Computed values

Formula, Symmetry, Theory, Result
Br₂SSc₂(0001) surface, "R-3m, no. 166", r²SCAN+rVV10, vacuum work function 3.98 eV
Ga₃Pd₄Sm₂, "Cmce, no. 64", DFT-PBEsol, phonon-limited resistivity along the most conductive direction at room temperature 87.49 μΩ cm; resistivity anisotropy ρ_max/ρ_min 1.06; phonon contribution to the electrical resistivity at 77 K (Ziman formula) 18.51 μΩ cm; phonon-limited (1/ρ)(dρ/dT) at room temperature 0.346 % per K; Drude scattering time τ at room temperature 5.8 fs; DFT-PBEsol intraband plasma frequency 3.04 eV